DFT results

When In2Al5As4P3 [R3m] is calculated with GGA-PBEsol (remark: doubtful), the total (electronic + ionic) dielectric constant is 12.